First-principles data

r2SCAN meta-GGA predicts that Er2SrO4 (Pnma, no. 62) has a mh* (∥ c) of 1.8 m0, a hole effective mass along b of 3.1 m0 and an a-axis hole mass mh,a of 3.8 m0.
r2SCAN meta-GGA predicts that Y3Ge2Se (Immm, no. 71) has an unscreened Drude plasma energy of 3.45 eV, a lowest bare plasma energy over all polarisations of 2.86 eV, a lowest plasmon excitation energy of 15.50 eV, a solar absorptance of an opaque sample of 56 %, a visible light transmission (VLT) through a 10 nm film of 48 % and a spectral width of the hyperbolic regime of 0.00 eV.
r²SCAN+U gives NaCrW2O8 (P2/c) a bulk modulus B0 of 105 GPa.
HSE06 hybrid DFT predicts that ErSm3Tl4S8 (R-3m, no. 166) (remark: 4f levels left out) has a theoretical fundamental gap including spin–orbit effects of 2.10 eV.
r2SCAN meta-GGA gives Al2Ir3V (P4/mmm, no. 123) an abs(m_spin) on V (SOC) of 0.85 Bohr magnetons.
r2SCAN meta-GGA predicts that cubic BaFeO3 (Pm-3m) has an average iron spin moment with its induced spin polarisation included of 3.99 Bohr magnetons.
r2SCAN meta-GGA predicts that Ag6Ca2Sr (P6/mmm, no. 191) has an unscreened Drude plasma energy of 5.39 eV, a lowest bare plasma energy over all polarisations of 4.56 eV, a lowest plasmon excitation energy of 3.90 eV, a width of the transparency window above the plasmon of 0.00 eV, a Q_LSP (−ε′/ε″) at 633 nm of 0.86 and a solar absorptance of an opaque sample of 30 %.
r2SCAN meta-GGA gives Cu6YO8 (Fm-3m, no. 225) a bulk modulus B0 of 144 GPa.
r2SCAN meta-GGA gives GeNb2O6 (R3m, no. 160) a convex hull distance ΔE_hull of 75 meV per atom, a cohesive energy of 6.23 eV atom⁻¹ and a theoretical density of 4.81 g cm⁻³.
r2SCAN meta-GGA predicts that Al2Au2MgY (P-3m1, no. 164) has a wavelength of the dip in reflectivity of 550 nm and a reflectivity at the dip of 40 %.
r2SCAN meta-GGA predicts that LiPdAl2 (Fm-3m) has an unscreened Drude plasma energy of 7.27 eV, a lowest plasmon excitation energy of 2.00 eV, a width of the transparency window above the plasmon of 0.00 eV, a Q_LSP (−ε′/ε″) at 633 nm of 0.34, a solar absorptance of an opaque sample of 34 % and a visible light transmission (VLT) through a 10 nm film of 61 %.
r2SCAN meta-GGA gives Zn6Y2Ge3 (P-62m, no. 189) a volume-normalized absorption cross section of a small nanosphere in water (400–700 nm) of 7.9 μm²/μm³ and a volume-normalized absorption cross section of a small nanosphere in water (700–1350 nm) of 2.1 μm²/μm³.